formula	system	method	remark	result
reaction Ir(MeCp)(cod)* → Ir(cyclo[CCH2CH2CHCHCH2CH2CH])(MeCp)* + H* on Ir(100)	cod: 1,5-cyclooctadiene	harmonic transition-state theory on optB88-vdW//rev-vdW-DF2	the same calculation in rev-vdW-DF2 missed its lab check on barriers	log10 kf(200 °C) in s⁻¹ 7.9; log10 kf(300 °C) in s⁻¹ 8.8; log10 kf(400 °C) in s⁻¹ 9.5; log10 of the reactive sticking probability at 300 °C 0.0
reaction NiCp(NO)(g) + 23/2 O3(g) → Ni(s) + 5 CO2(g) + 1/2 N2(g) + 23/2 O2(g) + 5/2 H2O(g)	-	ωB97M-V with measured sublimation enthalpies	this method missed its lab check	ΔH(298 K) of reaction -50.72 eV